Simulation summary

| compound | space group | system | method | remark | isotropic ⁷³Ge hyperfine constant [MHz] | ⁷³Ge anisotropic hf coupling A_aniso (A∥ = A_iso + 2A_aniso) [MHz] |
|---|---|---|---|---|---|---|
| zinc blende Si0.5Ge0.5 | - | S(Si), an ordered alloy, charge +1, spin 1/2, about Td symmetry, nucleus: Ge with 3 Si at 2.39 Å and 1 S at 2.51 Å, with the most spin, mean of 4 alike | PBEsol on HSE06 geometries | the isotropic part lacks core polarization | -13.5 | -5.13 |
| diamond-cubic germanium | Fd-3m | S(Ge)–V(Ge) complex, at the measured lattice, charge -1, spin 1/2, about Cs symmetry, nucleus: Ge with 4 Ge at 2.45 to 2.46 Å, 4.33 Å from the atom with the most spin, mean of 2 alike | PBEsol on HSE06 geometries | probably depends on the cell's size; sensitive to the k-mesh; the isotropic part lacks core polarization | -3.63 | -0.91 |
| rutile germanium oxide | - | Os(Ge), charge +1, spin 3/2, about D2h symmetry, nucleus: Ge with 6 O at 1.87 to 1.95 Å, 3.48 Å from the atom with the most spin, mean of 4 alike | PBEsol on HSE06 geometries | the ground state is unsure; not a gapped ground state in this method; the isotropic part lacks core polarization | -1.67 | -0.14 |